DFT results

With PBEsol, we obtain for tetragonal Ga₃NAs₂ (space group I-4m2) ((001) in-plane biaxial strain of +1.6%) a calculated VBM–CBM gap of 0.00 eV.

Calculations on monoclinic Cs₂BaCd₂Se₄ (space group C2/m) (lattice parameters set to Cs₂BaCd₂Te₄ values) with HSE06 yield a calculated lowest direct bandgap of 2.292 eV.